First-principles data

| Formula | Case | Theory | Remark | Result |
|---|---|---|---|---|
| abstraction reaction WF₆ + CH₃ → WF₅ + CH₃F in the gas phase | - | r2SCAN-D4//ωB97X-D3(BJ) | the same calculation in ωB97M-V missed its lab check on activation energies; the saddle lies below the separated products; strong spin-orbit coupling is left out | enthalpy of activation at 298 K (doublet pathway, from separated reactants) 48.7 kJ mol⁻¹ |
| gas-phase reaction AlCl₃ + HI → AlCl₂I + HCl | - | PW6B95-D3(BJ)//ωB97X-D3(BJ) | the same calculation in ωB97M-V missed its lab check on activation energies; the saddle lies below the separated products | H(TS) − H(separated reactants) at 298 K on the singlet (S = 0) surface -8.4 kJ mol⁻¹ |
| exchange reaction MoOCl₄(g) + SiH(CH₃)₃(g) → MoH(O)Cl₃(g) + SiCl(CH₃)₃(g) | - | r2SCAN-D4//ωB97X-D3(BJ) | not checked against measurements | H(TS) − H(separated reactants) at 298 K on the singlet (S = 0) surface 50.7 kJ mol⁻¹ |
| gas-phase reaction HCOOH → CO2 + H2 | - | r2SCAN-D4//PBE0-D3(BJ) | the same calculation in ωB97M-V missed its lab check on main-group barriers | ΔH‡_298 (single step) 261.4 kJ mol⁻¹ |
| the gas-phase reaction BH2(NMe2) → BH3 + MeN=CH2 | - | ωB97M-V | not checked against measurements; the saddle lies below the separated products | ΔH^‡(298 K), single step 231.4 kJ mol⁻¹; GTS − G_reactants at 298 K and 1 bar, single step 228 kJ mol⁻¹; GTS − G_reactants at 500 K and 1 bar, single step 225 kJ mol⁻¹; GTS − G_reactants at 700 K and 1 bar, single step 223 kJ mol⁻¹; STS − S_reactants at 298 K and 1 bar, single step 12 J/(mol K) |
| oxidative addition Co(CO)₂(NO)(g) + NH₃(g) → CoH(NH₂)(CO)₂(NO)(g) | - | PBE0-D3(BJ)//ωB97X-D3(BJ) | the same calculation in ωB97M-V missed its lab check on activation energies; spin-contaminated | H(TS) − H(separated reactants) at 298 K on the singlet (S = 0) surface 139.1 kJ mol⁻¹ |
| the gas-phase abstraction SnCl2 + SiH3 → SnCl + SiH3Cl | - | CCSD(T)//ωB97X-D3(BJ) | the same calculation in ωB97M-V missed its lab check on activation energies; its basis overbinds saddles with such heavy atoms, so the barrier is probably too low | enthalpy of activation at 298 K (doublet pathway, from separated reactants) -29.7 kJ mol⁻¹ |
| gas-phase abstraction Ru(CH2CHCHCH2)(PhEt) + OH → Ru(cyclo[C(CHCH3)CHCHCHCHCH])(CH2CHCHCH2) + H2O | PhEt: ethylbenzene | PW6B95-D3(BJ)//ωB97X-D3(BJ) | the same calculation in ωB97M-V missed its lab check on activation energies | enthalpy of activation at 298 K (doublet pathway, from separated reactants) -58.2 kJ mol⁻¹ |